Compound	Symmetry	Case	lab value	Method	Remark	Result
Be1 H4 N1 O4 P1	Pna2_1, #33	(100) slab, terminated by half a plane of H, with half a plane of N2H4O2, half a plane of H and Be beneath	-	r2SCAN	-	Δz of surface H (positive away from the slab center) -0.18 angstrom
Sc2Rh5ZnB2	P4/mbm	dilute Al solute	-	r2SCAN	it replaces Zn; with a chemical potential of -1.38 eV for the replaced atom	ΔH_sol (elemental solute reference) -2.68 eV
Ag2 Al1 In1 Te4	I-4, #82	point defect In_Ag, site 2a at 0 0 0	-	r2SCAN+rVV10 with HSE06 band edges	-	N_unpaired (q = +2) 0.00; N_unpaired (q = +1) 1; N_unpaired (q = 0) 0.00
CaFe2O4-type BaLa2O4	-	Ba vacancy migration, ion charge: 2, path: the easiest	-	r2SCAN on a learned potential's paths	-	diffusion barrier 0.72 eV
Al1 N1	-	Ge_Al–Sc_Al complex	-	r2SCAN	some electrons of Ge_Al–Sc_Al(-2) may be the host's own	(-/2-) double acceptor level above the valence band 4.96 eV
O6 Pd1 Sr4	R-3c, #167	-	-	r2SCAN	-	formation energy -2.4 eV atom⁻¹
rutile VO2	-	O vacancy migration, ion charge: -2, path: the easiest	-	r2SCAN+U on a learned potential's paths	-	diffusion barrier 0.67 eV
Hf1 O4 Ti1	P-1, #2	point defect H_i	-	HSE06	further charges may be stable	spectral width of the emission at T = 300 K (h⁺ capture, initial q = 0) 0.69 eV
monoclinic HfO2	P2_1/c, #14	Mg_Hf–Si_Hf complex	-	PBE0	some electrons of Mg_Hf–Si_Hf(-3) may be the host's own	E_bind (Mg_Hf′′ + Si_Hf′ → (Mg_Hf-Si_Hf)′′′, isolated defects minus complex) 0.29 eV
hcp Mg	P6_3/mmc, #194	(10-10) slab, Mg-terminated, with Mg beneath	Mg (P63/mmc): mean surface energy 0.79 J/m²	r2SCAN	-	surface energy σ 0.7 J/m2
Cu2 Ge1 Se4 Sr1	Ama2, #40	point defect Li_Sr, in the growth that favours it most	-	r2SCAN with HSE06 band edges	-	defect formation energy ΔHD,q (q = 0, EF = EV) 1.30 eV; defect formation energy ΔHD,q (q = -1, EF = EV) 1.39 eV
Ge3 N4	P31c, #159	(10-10) slab, terminated by 2 Ge, with N beneath, from the bulk band edges	-	r2SCAN	-	VBM depth below vacuum 6.6 eV